DFT results

| Compound | Symmetry | System | observed | Theory | Remark | Result |
|---|---|---|---|---|---|---|
| B-V2O5 | C2/c | - | V2O5 (Pmmn): band gap = 2.34 eV | hybrid DFT (HSE06) | - | theoretical E$_{gap}$ 2.54 eV |
| Ca$_2$AgAu$_3$Ge$_2$S$_8$ | P2 | - | - | BLYP | - | average electron effective mass 0.35 m_0 |
| TiVCoAl | F-43m | (110) surface, 8.4 Å film | - | DFT (r2SCAN) | doubtful | ⟨d$_{NN}$⟩ 2.497 angstrom; height difference between the highest and lowest nuclei in the film 6.634 angstrom; minimum atomic pair distance r$_{min}$ 2.413 angstrom |
| Sr$_2$MnPt$_3$Si$_4$ | C222 | substitutional cobalt on the platinum site (4-fold site), 1 in 9 | - | DFT (r2SCAN) | doubtful | substitution energy 1.81 eV |
| Nb$_{16}$CuPt | Cmmm | - | - | hybrid DFT (HSE06) | doubtful: it includes the strain energy of another functional's geometry | formation energy per atom -0.06 eV atom⁻¹ |
| ZrS$_2$ | R$\bar{3}$m | freestanding sheet, 3 layers | - | HISS | - | E$_{vac}$ − E$_{CBM}$ 5.26 eV |
| La$_4$PdZn | P4/mcc | substitutional gold on the palladium site, 1 in 4 | - | DFT-PBEsol | - | density of states N(E) averaged over approximately E$_F$ ± 0.4 eV 1.351 states/eV per atom |
| TiMoNi$_4$Si$_9$ | Cm | substitutional copper on the nickel site (site 4 of 4), 1 in 12 | - | optPBE-vdW | - | substitution energy 1.62 eV |
| Y$_8$C$_2$SeS$_3$ | C2/m | - | - | DFT-PBEsol | - | volume 22.4 Å3/atom |
| Ti$_5$GaSi$_2$ | I4/mcm | neutral titanium monovacancy (11-fold site), 32-atom cell | - | r2SCAN+D3(BJ)-ATM | - | density of states N(E) averaged over approximately E$_F$ ± 0.4 eV 1.033 states/eV per atom |
| CdHg$_3$Zn$_4$Te$_8$ | Pmm2 | substitutional indium on the mercury site (site 2 of 2), 1 in 6 | - | OFR2 | doubtful: it includes the strain energy of another functional's geometry | substitution energy 0.23 eV |
| In$_7$NP$_6$ | Imm2 | neutral phosphorus-on-indium antisite (site 4 of 4), 28-atom cell, from the pure elements | - | DFT-PBEsol | - | ΔE$_f$ 1.33 eV |